Computed values

ZnNiLa₂Se₆ (R3̄) was studied in DFT-PBE, where its mean atomic volume equals 23.0 Å3/atom.
Mg₆O₄SeS (P3̄m1) was studied in DFT-PBEsol, where its density of states within about 0.4 eV of the Fermi energy equals 0.044 states/eV per atom.
Within r2SCAN+rVV10, In₂B₃N₃As₂ (R3m) (at 3 GPa) (remark: doubtful) is found to have a density of states within about 0.2 eV of the Fermi energy of 0.143 states/eV per atom.
Within PET-OMAD-S (machine-learned potential), Sn₃Si₃C₄Ge₂ (Cm) (+2% biaxial strain in the (001) plane) is found to have a strain energy of 8.825 meV atom⁻¹ and an average in-plane normal stress (+ tensile, − compressive) of 4.187 GPa.
Within DFT (LDA), Al₂MgCSi (P3m1) (at 3 GPa) is found to have a mean atomic volume of 14.3 Å3/atom.
SrGeCl₄ (P4/nmm) was studied in rev-vdW-DF2, where its mean atomic volume equals 25.1 Å3/atom.
Within DFT-PBE, SnGaScO₅ (P2/m) is found to have an effective mass of electrons of 0.36 m0.
CoFeB₂ (Pmc2₁) was studied in DFT-PBEsol, where its lattice constant a equals 3.006 Å, its b-axis length equals 3.902 Å, its c lattice constant equals 5.187 Å, its calculated density equals 7.447 g/cm3 and its average nearest-neighbor distance ⟨dNN⟩ equals 1.949 Å.
Within MACE-MPA-0 (machine-learned potential), Ga₄Fe₂WCrGe₄ (I4̄2m) is found to have a formation energy of -0.02 eV per atom.
Within DFT-PBE, chalcopyrite InCuSe₂ (at 1 GPa) is found to have a relative change in volume ΔV/V0 of -1.777 %.
Within GFN1-xTB (tight binding), 3R-WS2 (R3m) (+2% biaxial strain in the (10-10) plane, other dimensions held) is found to have a lowest optical phonon frequency at Γ (imaginary shown as negative) of 302.2 cm-1.
Within PET-OMat-S (machine-learned potential), Si8C7Ge (Pm) (+0.75% uniaxial strain along [001]) is found to have a strain energy of 0.659 meV atom⁻¹ and a σ (uniaxial, tension positive) of 2.368 GPa.
Sn₃Se₂S₄ (P1̄) was studied in WC (remark: doubtful: it includes the strain energy of another functional's geometry), where its formation energy equals -0.47 eV per atom.
Within EAM (force field), B2 WMo (Pm-3m) is found to have a total energy with respect to the Cmmm structure of 14.64 meV atom⁻¹.
NbBiPb₂O₆ (P4/mmm) was studied in DFT-PBEsol, where its formation energy equals -1.52 eV per atom.
Within optB88-vdW, ZnCl2 (R-3m) is found to have a bulk modulus K of 32 GPa. When ZnCl2 (distorted CdI2 type) is measured, the bulk modulus is 45 GPa (high-pressure phase).